DFT results

Ti2RhPtCu2Al2 [P-4m2], neutral antisite rhodium on the aluminum sublattice, relative to the pure elements, supercell of 32 atoms; DFT (PBEsol); ΔEf: 1.2 eV
ordered Sn0.25Ge0.25Si0.5O2 [P2], neutral oxygen vacancy (site 1 of 4), relative to the pure elements, supercell of 24 atoms; MACE-MPA-0 (machine-learned potential); ΔEf: 4.7 eV
ordered HfS1.25Se0.5Te0.25 [Cm], neutral sulfur vacancy (site 2 of 5), relative to the pure elements, supercell of 24 atoms; r²SCAN+D3(BJ); ΔEf: 4.8 eV
USbTe [P4/nmm], neutral antisite antimony on the tellurium sublattice, relative to the pure elements, supercell of 24 atoms; hybrid DFT (HSE06) (remark: doubtful: it includes the strain energy of another functional's geometry); ΔEf: 1.2 eV
Y3AsS2 [Immm], neutral boron interstitial defect, relative to the pure elements, supercell of 30 atoms; vdW-DF3-opt2 (remark: doubtful: it includes the strain energy of another functional's geometry); ΔEf: 2.8 eV
SrCaZn2As3 [P-1], neutral Zn-on-Ca antisite, 28-atom cell, from the pure elements; PET-OMat-S+D3(BJ) (machine-learned potential); ΔEf: 3.2 eV
Mg3La3AuIn2 [P31m], neutral antisite magnesium on the indium sublattice, relative to the pure elements, supercell of 27 atoms; DFT (PBEsol); ΔEf: 1.3 eV
SrPtAu11 [P-1], neutral gold vacancy (site 2 of 7), relative to the pure elements, supercell of 26 atoms; vdW-DF3-opt1 (remark: doubtful: it includes the strain energy of another functional's geometry); ΔEf: 1.0 eV
Ti5Ta3C4 [R3m], neutral titanium vacancy (site 3 of 3), relative to the pure elements, supercell of 24 atoms; TM (remark: doubtful: it includes the strain energy of another functional's geometry); ΔEf: 5.0 eV
V8Rh [I4/mmm], neutral vanadium vacancy (next to 8 V), Rh-rich limit, 27-atom supercell; r²SCAN+rVV10+SOC (remark: doubtful: it includes the strain energy of another functional's geometry); ΔEf: 2.9 eV
CaPt2B2C [I4/mmm], neutral boron vacancy, relative to the pure elements, supercell of 30 atoms; PET-MAD-S 1.6 (machine-learned potential); ΔEf: 3.3 eV
HfCrAl4 [Pmma], neutral chromium vacancy, relative to the pure elements, supercell of 24 atoms; r²SCAN+rVV10; ΔEf: -0.2 eV
Sn2GeTe4 [P-1], neutral Kr interstitial, 35-atom cell, from the pure elements; DFT (r2SCAN); ΔEf: 2.5 eV
Ti2PdN [R-3m], neutral nitrogen vacancy, relative to the pure elements, supercell of 28 atoms; hybrid DFT (HSE06) (remark: doubtful: it includes the strain energy of another functional's geometry); ΔEf: 4.4 eV
Sc2HfPd9 [P4/mmm], neutral Pd vacancy (site 3 of 4), 24-atom cell, from the pure elements; DFT (PBEsol); ΔEf: 2.1 eV
Zr3TaN2 [Cmcm], neutral nitrogen vacancy (next to 1 Ta and 5 Zr), relative to the pure elements, supercell of 24 atoms; r²SCAN+D3(BJ); ΔEf: 4.3 eV
TaRh6Pt5 [Cmmm], neutral Ta-on-Pt antisite (site 2 of 3), 36-atom cell, from the pure elements; hybrid DFT (HSE06) (remark: doubtful: it includes the strain energy of another functional's geometry); ΔEf: -1.8 eV
Zr2Nb2C3 [R3m], neutral niobium vacancy (3-fold site), relative to the pure elements, supercell of 28 atoms; DFT (PBEsol); ΔEf: 3.8 eV
CaMo6Te6 [P-6], neutral tellurium vacancy (site 1 of 2), relative to the pure elements, supercell of 26 atoms; hybrid DFT (HSE06) (remark: doubtful: it includes the strain energy of another functional's geometry); ΔEf: 2.5 eV
LaAgCuGe2 [I-4m2], neutral antisite silver on the copper sublattice, relative to the pure elements, supercell of 25 atoms; DFT (r2SCAN); ΔEf: 0.1 eV
Ca6Ag16N [Im-3m], neutral calcium self-interstitial, relative to the pure elements, supercell of 46 atoms; DFT (LDA) (remark: doubtful: it includes the strain energy of another functional's geometry); ΔEf: 1.6 eV
NbPt5Pd2 [I4/mmm], neutral antisite platinum on the niobium sublattice, relative to the pure elements, supercell of 32 atoms; OFR2 (remark: doubtful: it includes the strain energy of another functional's geometry); ΔEf: 2.8 eV
Sn3Ge5 [Cm], neutral Ge vacancy (site 2 of 5), 32-atom cell, Ge-rich; WC (remark: doubtful: it includes the strain energy of another functional's geometry); ΔEf: 1.2 eV
ScRh4Ga3 [Pmmm], neutral antisite rhodium on the gallium sublattice (next to 4 Ga, 8 Rh and 2 Sc), relative to the pure elements, supercell of 32 atoms; DFT (r2SCAN); ΔEf: 1.6 eV